r2SCAN predicts that Zr2N2Po [P21/m] has an elastic shear modulus of 33 GPa and a Young's modulus of elasticity of 88 GPa.
r2SCAN predicts that Pt8Al [P-31m] has an elastic shear modulus of 66 GPa and a Young's modulus of elasticity of 183 GPa.
r2SCAN gives K3PtF [Pm-3m] an elastic shear modulus of 15 GPa and a Young's modulus of elasticity of 38 GPa.
r2SCAN+rVV10 predicts that SrTe2 [I4/mcm] has an elastic shear modulus of 23 GPa and a Young's modulus of elasticity of 57 GPa.
r2SCAN predicts that Ta5N6 [P63/mcm] has an elastic shear modulus of 181 GPa and a Young's modulus of elasticity of 453 GPa.
PBEsol predicts that Sc2TiTa2S [P4/nmm] has an elastic shear modulus of 56 GPa and a Young's modulus of elasticity of 142 GPa.
r2SCAN predicts that Ta15C13 [Immm] has an elastic shear modulus of 195 GPa and a Young's modulus of elasticity of 486 GPa.
r2SCAN gives Li4NBr [P4/mmm] an elastic shear modulus of 38 GPa and a Young's modulus of elasticity of 88 GPa.
r2SCAN predicts that SrDy3Si4 [P21/m] has an elastic shear modulus of 58 GPa and a Young's modulus of elasticity of 139 GPa.
r2SCAN gives Cu13Ta6Nb6O36 [C2/m] an elastic shear modulus of 30 GPa and a Young's modulus of elasticity of 79 GPa.
r2SCAN predicts that Sc6V24C25 [Cm] has an elastic shear modulus of 161 GPa and a Young's modulus of elasticity of 389 GPa.
r2SCAN predicts that Tc2CoRu [Cmcm] has an elastic shear modulus of 185 GPa and a Young's modulus of elasticity of 466 GPa.
r2SCAN predicts that YMg7 [Cmcm] (treated as non-magnetic) has an elastic shear modulus of 20.7 GPa and a Young's modulus of elasticity of 53.4 GPa.
r2SCAN+rVV10 predicts that Ag3AlSb2S6 [R-3] has an elastic shear modulus of 13 GPa and a Young's modulus of elasticity of 35 GPa.
r2SCAN gives Sr4La2Bi2Mg3NiTa4O24 [P-1] an elastic shear modulus of 77 GPa and a Young's modulus of elasticity of 197 GPa.
r2SCAN gives Sr2Nb2O7 [Fd-3m] an elastic shear modulus of 98 GPa and a Young's modulus of elasticity of 243 GPa.
r2SCAN gives HfV2C2 [R-3m] an elastic shear modulus of 115 GPa and a Young's modulus of elasticity of 294 GPa.
r2SCAN predicts that Nb3Pt3Au2 [P42/n] has an elastic shear modulus of 85 GPa and a Young's modulus of elasticity of 227 GPa.
r2SCAN+rVV10 gives Ra2P2S6 [P21/c] an elastic shear modulus of 15 GPa and a Young's modulus of elasticity of 38 GPa.
PBEsol predicts that CoNi2OsRhIr2Pt3 [P4mm] has an elastic shear modulus of 151 GPa and a Young's modulus of elasticity of 387 GPa.
r2SCAN+rVV10 predicts that Tl6Cd2Br3Cl7 [Cm] has an elastic shear modulus of 8 GPa and a Young's modulus of elasticity of 22 GPa.
r2SCAN gives Lu3Au3Sb4 [I-43d] an elastic shear modulus of 41 GPa and a Young's modulus of elasticity of 108 GPa.
r2SCAN+rVV10 predicts that MgAl2SiSb4 [I-4] has an elastic shear modulus of 27 GPa and a Young's modulus of elasticity of 69 GPa.
r2SCAN gives D019 Ni3Sn an elastic shear modulus of 74 GPa and a Young's modulus of elasticity of 197 GPa.
r2SCAN+U predicts that InCrO3 [Pnma] has an elastic shear modulus of 99 GPa and a Young's modulus of elasticity of 256 GPa.
r2SCAN gives CaCoSi2 [P21/m] an elastic shear modulus of 69 GPa and a Young's modulus of elasticity of 171 GPa.
r2SCAN predicts that KBa3Sn2TaO10 [P4/nmm] has an elastic shear modulus of 67 GPa and a Young's modulus of elasticity of 171 GPa.
r2SCAN+rVV10 predicts that Rb4MgCl6 [R-3c] has an elastic shear modulus of 12 GPa and a Young's modulus of elasticity of 30 GPa.
r2SCAN+rVV10 predicts that Mo3AsTe3 [P63/m] has an elastic shear modulus of 48 GPa and a Young's modulus of elasticity of 119 GPa.
r2SCAN predicts that Ta3Mo [Fm-3m] has an elastic shear modulus of 64 GPa and a Young's modulus of elasticity of 175 GPa.
r2SCAN predicts that KNbTeO6 [P41] has an elastic shear modulus of 83 GPa and a Young's modulus of elasticity of 199 GPa. In the lab, KNbTeO6 (phase not stated) shows a shear modulus of 80.6 GPa (ceramic, 298 K) and a Young's modulus of 196 GPa (ceramic, 298 K).
r2SCAN gives YZrBe2Si2 [P-3m1] an elastic shear modulus of 105 GPa and a Young's modulus of elasticity of 243 GPa.